{"compound": "α-cristobalite SiO2(101) with a single-silanol density of 4.9 nm⁻²", "system": "band of the bend of OH bonded to Si (the highest in wavenumber of 3 such; one mode per cell) at the reacting site after the step O-Ru(C5H5)(CO)2* + H2O → O-Ru(OH)(CO)2* + CpH (earlier: RuCpEt(CO)2 binds at O-H and loses Et as C2H6), in-plane cell area of 1.6 nm²", "method": "r2SCAN+rVV10", "remark": "not checked against measurements; the product may have lower forms", "infrared intensity (per cell, field normal to the surface) [km/mol]": 0.7}